Simulation summary

Ni11AsSi4 (Ama2), widely separated impurity pair / OFR2 (remark: doubtful: it includes the strain energy of another functional's geometry) / pair interaction energy E_int (negative values indicate attraction): 0.267 eV
D019 Ti3Sn (10-10), 5.1 Å slab / r²SCAN+SOC / E_vac − E_F: 4.46 eV
Hf2CS (R3m), N_{S} center, 11.1% N substitution / HSE06 / near-Fermi-level density of states (DOS, window half-width ≈ 0.4 eV): 0.118 states/eV per atom
CsIO3 (Pmn21) / SOGGA / Voigt–Reuss–Hill shear modulus: 15.37 GPa / VRH Young's modulus: 37.89 GPa / Poisson's ratio (Hill): 0.233 / longitudinal wave velocity of the polycrystalline aggregate: 2.888 km/s / v_t (polycrystal): 1.704 km/s / Debye characteristic temperature from elastic data: 209.5 K
FeCo7 (P-6m2) / PBEsol (remark: doubtful: a reported test of magnetic order or of stability may not show what is said of it) / magnetic moment per atom: 1.64 Bohr magnetons per atom
HfZrV2S8 (C2/m), sheet, 1 layer / LDA / E_vac − E_F: 6.08 eV
β-KSiH3, neutral v_{Si} center, 40-atom supercell, elemental reference states / PBEsol / E_f: 0.89 eV
ilmenite-type ZnSiO3 (R-3), Bi substituting for Zn, 1 in 8 / LDA (remark: doubtful: it includes the strain energy of another functional's geometry) / energy of substitution: 5.18 eV